Simulation summary

ωB97M-V//r2SCAN+rVV10 run on amorphous SiO2 with 4.1 OH per nm², HfI4 adsorbed on a full inhibitor layer of trimethoxy(propyl)silane (bound by Si(nPr)(OMe)3 + H* → SiC5H13O2* + CH4O; 2.8 per nm²), less one molecule per cell,, 1.45 nm² cell (remark: not checked against measurements; one patch of a glass that a learned potential made; the slab has a lower form) finished: adsorption energy for molecular (undissociated) adsorption, negative if favourable = -1.67 eV
rev-vdW-DF2//r2SCAN+rVV10 run on clean (110) facet of W, Mo(CO)6 adsorbed on a full inhibitor layer of butanal (bound by butanal → C4H7O* + ½ H2; 4.0 per nm²), less one molecule per cell,, lateral cell area: 1.48 nm² (remark: not checked against measurements) finished: adsorption energy for molecular (undissociated) adsorption, negative if favourable = -0.56 eV
HSE06-D3(BJ)//r2SCAN+rVV10 run on a-Si3N4 with 4.3 NH2/nm² and 4.3 NH/nm², HfI4 adsorbed, lateral cell area: 1.16 nm² (remark: not checked against measurements; includes a surface proton's move; one patch of a glass that a learned potential made; the slab has a lower form) finished: adsorption energy for molecular (undissociated) adsorption, negative if favourable = -2.91 eV
r2SCAN+rVV10 run on clean (0001) facet of Ru, tetrakis(dimethylamido)hafnium adsorbed on a full inhibitor layer of methanesulfonic acid (bound by MeSO3H → CH3SO3* + ½ H2; 5.7 per nm²), less one molecule per cell,, lateral cell area: 1.57 nm² (remark: not checked against measurements; the inhibitors move aside, over an unknown barrier) finished: adsorption energy for molecular (undissociated) adsorption, negative if favourable = -1.37 eV
RPBE//r2SCAN+rVV10 run on TiN(111), with a full layer of O in the places of the next N, and H on one O in three, Mo(CO)6 adsorbed, 0.93 nm² cell (remark: not checked against measurements) finished: adsorption energy for molecular (undissociated) adsorption, negative if favourable = 0.02 eV
ωB97M-V//r2SCAN+rVV10 run on clean amorphous HfO2, tetrakis(dimethylamido)hafnium adsorbed, lateral cell area: 1.19 nm² (remark: not checked against measurements; one patch of a glass that a learned potential made; the adsorbed molecule has a nearly broken bond) finished: adsorption energy for molecular (undissociated) adsorption, negative if favourable = -4.16 eV
rev-vdW-DF2//r2SCAN+rVV10 run on amorphous Al2O3 with 7.2 OH per nm², tricarbonyl(cycloheptatriene)molybdenum adsorbed on a full inhibitor layer of ethanol (bound by EtOH + OH* → C2H5O* + H2O; 5.4 per nm²), 1.11 nm² cell (remark: not checked against measurements; one patch of a glass that a learned potential made; the slab has a lower form) finished: adsorption energy for molecular (undissociated) adsorption, negative if favourable = -0.56 eV